| compound | system | functional | remark | E_seg (best site, relative to the matching site in bulk NiSi, negative if bound) [eV] |
|---|---|---|---|---|
| Ni-for-Si substitution at the (110) twin boundary of MnP-structure NiSi | solute concentration per unit boundary area: 1.47 nm⁻² | PBEsol | not checked against measurements | -1.01 |